| Crystal | Symmetry | Theory | Atomic volume [Å^3/atom] |
|---|---|---|---|
| rhombohedral AuBaC6 | R3m | r2SCAN+rVV10 | 14.4 |
| orthorhombic Al6Ga3CdHg3Pd3Ir8 | Pmm2 | DFT-PBEsol | 14.9 |